Crystal & System & Functional & Remark & Energy of adsorption, negative when adsorption is favorable [eV] \\
\hline
1,2,4-triazole adsorbed on dried amorphous SiO2, with strained, exposed Si and 1.4 free OH per nm² & coverage 0.69 × 10¹⁴ cm⁻², molecular state & ωB97M-V//r2SCAN+rVV10 & the same calculation in r2SCAN+rVV10 missed its lab check; one small patch, and a learned potential made the glass; the surface is metastable, as it has a lower form & -1.76 \\